DFT results

Pb2LaO3I (P4/nmm)
functional: HSE06+D3
energy of formation: -1.89 eV per atom

Cu3Au-type InLa3 (Pm-3m, no. 221)
functional: DFT (PBEsol)
net moment: 0.00 μB per atom

antifluorite Li2O, gap: G0W0, wavelength: 589, thickness: 500
functional: an independent-particle absorption spectrum (r²SCAN, shifted to G0W0's gap)
calculated height of the onset of absorption above the band gap: 0.52 eV
spread of the onset of absorption between polarisations: 0.00 eV
absorption coefficient at 589 nm: 0.00 per μm
limiting solar efficiency of a film 500 nm thick: 0.0 %
Abbe number: 73.8

Rh2BeO4 (Fd-3m, no. 227)
functional: DFT (r2SCAN)
shear modulus: 105 GPa
Young's modulus: 272 GPa

Pb3B2O6 (C2/m, no. 12)
functional: vdW-DF3-opt2
net moment: 0.00 μB per atom

CdS on GaIn3As4 at +0% strain, cation first
functional: DFT (PBEsol)
size of the barrier's strain: 2.68 %

Si: silicon with 1 N and 2 Si added, structure ad9473
functional: DFT (r2SCAN)
energy from the start: -0.67 eV

cubic PbF2
functional: DFT (r2SCAN)
electronic permittivity by r2SCAN: 3.19
experiment: electronic permittivity = 2.9 (fluorite, approximate value)

ZnCuTe2(0 1 0) surface (Pmc2_1, no. 26)
functional: DFT (PBE)
surface energy: 0.26 J/m²

Pd2Li3H2(0 0 1) surface (I4/mmm, no. 139)
functional: DFT (r2SCAN)
work function: 2.72 eV

AlYS3 (Pnma, no. 62)
functional: r²SCAN+rVV10
net moment: 0.00 μB per atom

MgTe with 10^17.65 lithium dopant atoms per cubic centimetre, synthesized at 600 °C with the anion share set to 1
functional: VASP (PBEsol with hybrid band edges)
remark: in holes, at the solubility limit
log10 of the doping limit per cm³: 10.88

CsSb2F7 (C2/c, no. 15)
functional: DFT (r2SCAN)
electronic permittivity by r2SCAN: 2.53

PtNa2H6 (Fm-3m, no. 225)
functional: DFT (r2SCAN)
volume: 10.7 Å³ per atom

Ag3CsS2 (C2/m, no. 12)
functional: DFT (r2SCAN)
calculated band gap: 0.75 eV

brucite MgO2H2 (P-3m1, no. 164)
functional: DFT (r2SCAN)
calculated least direct gap: 5.19 eV

AcAl2 (P4/nmm)
functional: DFT (r2SCAN)
largest atomic moment: 0.21 μB
magnetisation: 0.11 T
size of the spin polarisation at Fermi level: 2 %

Pb3Br2F4 (P-3m1)
functional: HSE06+D3
volume: 22.7 Å³ per atom

Co2ThSi2(0 0 1) surface (I4/mmm, no. 139)
functional: DFT (r2SCAN)
adsorption energy of whole CH4 in r2SCAN: -0.13 eV

Ag Σ5(310) with Pt and Y
functional: VASP (PBEsol)
work of separation: 2.33 J/m²
segregation energy: -1.04 eV per solute
boundary expansion: 1.80 Å

ZnTe with 10^18.02 sodium dopant atoms per cubic centimetre, synthesized at 550 °C with the anion share set to 1
functional: VASP (PBEsol)
log10 of the holes per cm³: 18.32
acceptor level: 0.0447 eV

Be4BaSi3 (P4/mmm, no. 123)
functional: DFT (r2SCAN)
calculated band gap: 0.00 eV

W3TiMgN6 (P1, no. 1)
functional: DFT (r2SCAN)
shear modulus: 192 GPa
Young's modulus: 469 GPa

InSe: monolayer InSe with 2 O added and 1 Se removed, structure a282ea
functional: our DFT code (PBEsol)
energy from the start: 0.08 eV

TaNa3Br2F6 (P-1, no. 2)
functional: r²SCAN+rVV10
calculated least direct gap: 3.75 eV

Er2Se2S (Immm)
functional: r²SCAN+rVV10
remark: 4f moments left out
net moment: 0.00 μB per atom

Fe2CoGe (F-43m)
functional: DFT (r2SCAN)
energy of formation: -0.10 eV per atom

Ba3Se2F2 (I2_13, no. 199)
functional: r²SCAN+rVV10
density: 5.31 g/cm³
energy above competing phases: 346 meV/atom
cohesive energy: 4.81 eV/atom

Ta2ThO4N2 (C2/m, no. 12)
functional: hybrid DFT (HSE06)
calculated band gap: 3.62 eV

Sn2TlBr5 (I4/mcm, no. 140)
functional: r²SCAN+rVV10
volume: 30.6 Å³ per atom

WS2, doped with 10^20.67 cm⁻³ As, grown at 1100 °C with anion share 0.9
functional: our DFT code (r²SCAN)
log10 of the holes per cm³: 20.66
acceptor level: 0.110 eV
supersaturation: 1.84 eV

SnGeO3 (R-3, no. 148)
functional: vdW-DF-cx
density: 5.38 g/cm³
energy above competing phases: -11 meV/atom